DFT results

BaGe6 in Cmcm, no. 63
functional: RPBE
H adsorption energy (RPBE): -0.20 eV
ΔE_CO* (RPBE): -0.26 eV
relative adsorption energy Ead(H) − Ead(CO) at the RPBE level: 0.06 eV

YMg4Ga2 in P42/mnm, no. 136
functional: RPBE
H adsorption energy (RPBE): -0.39 eV

MnFe2Ga3 in Cmmm, (131) surface
functional: RPBE
H adsorption energy (RPBE): -0.19 eV
N adsorption energy (RPBE): 0.25 eV
difference in energy of adsorption (H minus N) at the GGA-RPBE level: -0.44 eV

WC-type ruthenium monoboride, (11-21) surface plane
functional: RPBE
H adsorption energy (RPBE): -0.35 eV
ΔE_CH3* (RPBE): 0.65 eV
relative adsorption energy Ead(H) − Ead(CH3) at the RPBE level: -1.00 eV